1. FeNiAl₂ (space group P4/mmm, No. 123): r2SCAN meta-GGA magnetic moment 0.00 μB per atom
2. ErIr₃B (space group Pm3̄m, No. 221): r2SCAN meta-GGA (remark: 4f moments left out) magnetic moment 0.00 μB per atom
3. Zn₁₆Sn₈Si₈BiP₃₁ (space group P1, No. 1): r²SCANh magnetic moment 0.00 μB per atom
4. Cd₂ZnSe₂S (space group Cmc2₁, No. 36): HSE06+D3 magnetic moment 0.00 μB per atom